Computed values

ωB97M-V//r²SCAN+rVV10 predicts that the reaction SiH2(g) → SiH2* (addition to dangling bonds; the Si atom bridges the two sites) at two neighbouring atoms of a step's edge (bare Si and bare Si) on bilayer-stepped 4H-SiC(000-1), otherwise H-saturated (lateral cell area of 2.62 nm²) (remark: r2SCAN+rVV10 missed its lab check on barriers; a spin crossing wasn't calculated; a structure isn't fully relaxed; its electronic state is in doubt; the saddle may be that of another motion) has a transition-state energy (relative to the separated reactants) of -2.51 eV.
r²SCAN ΔSCF on r²SCAN+rVV10 geometries gives an N atom (in C4H12NSi; bonded to H, C and Si; accepting an H bond from N) of the adsorbed product of the step N-H* + SiH2(NHtBu)2 → N-SiH2(NHtBu)* + tBuNH2 on β-Si3N4(0001) with 6.0 NH2 and 6.0 NH per nm² (coverage 0.67 per nm²) (remark: its lab check passed, but had no case like this; the product may have lower forms) a core-level N 1s binding energy (from the vacuum level of the adsorbate-free surface, calibrated to one measured line) of 402.43 eV, a core-level N 1s binding-energy shift (relative to the substrate's own line) of 2.01 eV, an initial-state part of the N 1s shift (relative to the substrate's own line) of 1.24 eV and a final-state (screening) part of the N 1s shift (relative to the substrate's own line) of 0.77 eV.
ωB97M-V//ωB97X-D3(BJ) gives the gas-phase dissociation Si(OEt)⁺ → Si + OEt⁺ (rearranged) (remark: not checked against measurements) a dissociation energy at 0 K of 4.90 eV.
r²SCAN+rVV10 gives In(NMe2)3 adsorbed on bare β-Ga2O3(010) (molecular adsorption, coverage 0.73 nm⁻²) (remark: the surface is metastable, as it has a lower form) a shortest bond from adsorbate In to surface O of 2.08 Å, a shortest bond from adsorbate N to surface Ga of 1.98 Å, a largest change in In-N bond length on adsorption of 0.365 Å, a largest change in C-N bond length on adsorption of 0.038 Å and a largest change in C-H bond length on adsorption of -0.011 Å.
r²SCAN on r²SCAN+rVV10 geometries gives intact adsorbed HfCp(NMe2)3 on bare RuAl (110) substrate (adsorbate coverage of 1.00 per nm²) (remark: partly dissociated, with a bond stretched by over 18%; at best metastable, as a reacted form is lower) a work function with the adsorbate of 3.41 eV.
PW6B95-D3(BJ) on a saddle from the learned potential OrbMol-v2 predicts that the gas-phase ligand exchange Rh(CH2CHCH2)3 + Al(C2H5)3 → Rh(CH2CHCH2)2(C2H5) + Al(CH2CHCH2)(C2H5)2 (remark: not checked against measurements; DFT didn't confirm this saddle) has a transition-state electronic energy relative to the separated reactants (singlet path, step 2 of 2) of 20.0 kJ/mol.
r²SCAN+rVV10 gives free-standing TiO2(001) (α-PbO2-type parent phase, Pbcn, No. 60, thickness of 7 cation layers) (4.5 x 5.5 x 4.9 Å reference cell for hkl, uncovered surfaces) (remark: not checked against measurements) an effective coordination number in cation layer 1 (counted from the surface, mean of both faces) of 4.3, an effective coordination number in cation layer 2 (counted from the surface, mean of both faces) of 5.6, an effective coordination number in cation layer 3 (counted from the surface, mean of both faces) of 5.5 and an effective coordination number in cation layer 4 (counted from the surface, mean of both faces) of 5.6.
r²SCAN on r²SCAN+rVV10 geometries predicts that a C atom (bonded to 2 H, C and Ru; one of 2 alike) of intact adsorbed tricarbonyl(2,3-dimethylbutadiene)ruthenium on clean Mo(110) surface (adsorbate coverage of 0.89 per nm²) (remark: at best metastable, as a reacted form is lower) has a Bader charge of C (ground state) of -0.12 e, a Bader charge of C (with the core hole, counting its charge) of -1.19 e, an adsorbate's gain of Bader electrons with the core hole (which overstates the charge transfer) of 0.81 and a range of the initial-state C 1s shifts over the like atoms (highest less lowest) of 0.08 eV.